gaseous SnHMe⁺ (doublet, rearranged, cation of: hydrido(methyl)tin) was studied in ωB97X-D3(BJ), where its Hirshfeld charge q(Sn) equals 0.79 e and its Hirshfeld N_α − N_β for the Sn atom equals 0.96.